Calculated properties

Calculations on a neutral Zn vacancy in GdZnAsO [P4/nmm] (32-atom cell, from the pure elements) with GGA-PBEsol (remark: doubtful) yield a formation energy E_f of 1.06 eV. With PET-MAD-S 1.6 (machine-learned potential), we obtain for a neutral C vacancy (site 1 of 7) in Hf4Zr3C7 [R3m] (42-atom cell, from the pure elements) a formation energy E_f of 1.24 eV. With r²SCAN, we obtain for a neutral Rh vacancy (site 1 of 2) in Rh4PdAl5 [P4/mmm] (40-atom cell, from the pure elements) a formation energy E_f of 2.34 eV. Calculations on a neutral gallium-site vacancy (site 6 of 6) in Ga3AlAs4 [R3m, rhombohedral] (48-atom cell, from the pure elements) with r²SCAN+D3(BJ)-ATM (remark: doubtful) yield a formation energy E_f of 3.89 eV. With LDA, we obtain for a neutral Sn vacancy in Zr4NiSn [P4/mcc] (24-atom cell, from the pure elements) (remark: doubtful: it includes the strain energy of another functional's geometry) a formation energy E_f of 2.58 eV. Calculations on a neutral oxygen-site vacancy (4-fold site) in BaMnS2O8 [R-3, rhombohedral] (36-atom cell, from the pure elements) with HSE06 yield a formation energy E_f of 3.11 eV. With PET-OMAD-S (machine-learned potential), we obtain for a neutral aluminum-site vacancy (site 1 of 5) in Ag3Al5 [P4mm, tetragonal] (32-atom cell, Al-rich) a formation energy E_f of 0.77 eV. Calculations on a neutral Au vacancy (14-fold site) in Sc5RhAu4 [P4/mmm] (40-atom cell, from the pure elements) with r²SCAN yield a formation energy E_f of 2.02 eV. Calculations on a neutral gallium-site vacancy in YGa2AlN4 [Pmm2, orthorhombic] (32-atom cell, from the pure elements) with GGA-PBEsol yield a formation energy E_f of 6.81 eV. With optB88-vdW, we obtain for a neutral selenium-on-sulfur antisite defect (site 3 of 9) in a sheet of HfSn4S9Se (30-atom cell, from the pure elements) (remark: doubtful: it includes the strain energy of another functional's geometry) a formation energy E_f of 0.44 eV. With LDA, we obtain for a neutral barium self-interstitial in Ba4CaAl5Sn [P-6m2, hexagonal] (33-atom cell, from the pure elements) (remark: doubtful: it includes the strain energy of another functional's geometry) a formation energy E_f of 1.17 eV. Calculations on a neutral gallium-on-tin antisite defect in Ti6GaSn2 [P31m, trigonal] (27-atom cell, from the pure elements) with GGA-PBEsol yield a formation energy E_f of 0.20 eV. Calculations on a neutral zirconium-on-bismuth antisite defect in Zr4ZnC2Bi [P-6m2, hexagonal] (32-atom cell, from the pure elements) with HSE06 (remark: doubtful: it includes the strain energy of another functional's geometry) yield a formation energy E_f of 1.38 eV. Calculations on a neutral oxygen-site vacancy in Ba2ScBiO6 [R-3, rhombohedral] (30-atom cell, from the pure elements) with MACE-MPA-0+D3(BJ) (machine-learned potential) yield a formation energy E_f of 2.31 eV. Calculations on a neutral magnesium-site vacancy (next to 6 Mg, 4 Sc and 2 Zr) in Mg3ScZr2 [C2/m, monoclinic] (36-atom cell, from the pure elements) with WC (remark: doubtful: it includes the strain energy of another functional's geometry) yield a formation energy E_f of 1.77 eV. Calculations on a neutral Ir-on-Y antisite in Y4Ir7Ge6 [Im-3m] (34-atom cell, from the pure elements) with r²SCAN yield a formation energy E_f of 4.62 eV. With optB88-vdW, we obtain for a neutral selenium-site vacancy (7-fold site) in Cs2SrPb2Se4 [C2/m, monoclinic] (27-atom cell, from the pure elements) (remark: doubtful: it includes the strain energy of another functional's geometry) a formation energy E_f of 2.66 eV. Calculations on a neutral Se-on-Te antisite (site 2 of 5) in Be2Zn4SeTe5 [Cm] (36-atom cell, from the pure elements) with HSE06 (remark: doubtful: it includes the strain energy of another functional's geometry) yield a formation energy E_f of -0.63 eV. With HSE06, we obtain for a neutral gallium-on-aluminum antisite defect in Sr5Ga2Al3Sn [P-6m2, hexagonal] (33-atom cell, from the pure elements) (remark: doubtful: it includes the strain energy of another functional's geometry) a formation energy E_f of -0.18 eV. Calculations on a neutral tungsten-site vacancy (site 3 of 3) in VW5N6 [P-6m2, hexagonal] (48-atom cell, from the pure elements) with SCAN+rVV10 (remark: doubtful: it includes the strain energy of another functional's geometry) yield a formation energy E_f of -1.31 eV. With r²SCAN+D3(BJ), we obtain for a neutral gallium-site vacancy in NbV2Ga2 [C2/m, monoclinic] (30-atom cell, from the pure elements) a formation energy E_f of 3.25 eV. Calculations on a neutral Zn vacancy (next to 1 Se and 3 Te) in CdZn2Se2Te [P3m1] (24-atom cell, from the pure elements) with r²SCAN (remark: doubtful) yield a formation energy E_f of 2.75 eV. Calculations on a neutral palladium-site vacancy (site 3 of 4) in Sc2HfPd9 [P4/mmm, tetragonal] (24-atom cell, from the pure elements) with MS1 (remark: doubtful: it includes the strain energy of another functional's geometry) yield a formation energy E_f of 2.10 eV. Calculations on a neutral bismuth-site vacancy in AuBi2Sb [R-3m, rhombohedral] (28-atom cell, from the pure elements) with HSE06 (remark: doubtful: it includes the strain energy of another functional's geometry) yield a formation energy E_f of 1.10 eV. Calculations on a neutral aluminum-on-nickel antisite defect (site 3 of 5) in Ni14GaAl [P4/mmm, tetragonal] (32-atom cell, from the pure elements) with GGA-PBEsol yield a formation energy E_f of -0.68 eV. Calculations on a neutral palladium-on-nickel antisite defect (site 2 of 2) in PdNi3B2 [Fmm2, orthorhombic] (36-atom cell, from the pure elements) with r²SCAN+rVV10 yield a formation energy E_f of 0.68 eV. Calculations on a neutral Ge vacancy in CaRhGeSi2 [I4mm] (25-atom cell, from the pure elements) with vdW-DF-cx (remark: doubtful: it includes the strain energy of another functional's geometry) yield a formation energy E_f of 2.10 eV. Calculations on a neutral In-on-Ga antisite (next to 3 As and 1 Sb) in In2Ga3As3Sb2 [Cm] (30-atom cell, from the pure elements) with MS-PBEl (remark: doubtful: it includes the strain energy of another functional's geometry) yield a formation energy E_f of 0.17 eV. Calculations on a neutral sulfur-on-selenium antisite defect (site 2 of 3) in TaW3S2Se6 [P-6m2, hexagonal] (48-atom cell, from the pure elements) with LDA (remark: doubtful: it includes the strain energy of another functional's geometry) yield a formation energy E_f of -0.53 eV. Calculations on a neutral chromium-site vacancy in Mn2Cr3FeO8 [R-3m, rhombohedral] (28-atom cell, from the pure elements) with GGA-PBEsol yield a formation energy E_f of 3.06 eV. With GGA-PBEsol, we obtain for a neutral magnesium-on-zinc antisite defect (3-fold site) in MgScZn3 [P21/m, monoclinic] (40-atom cell, from the pure elements) a formation energy E_f of 0.88 eV. With r²SCAN, we obtain for a neutral aluminum-site vacancy (site 1 of 3) in InGaAl2P4 [P-4m2, tetragonal] (32-atom cell, from the pure elements) a formation energy E_f of 5.44 eV.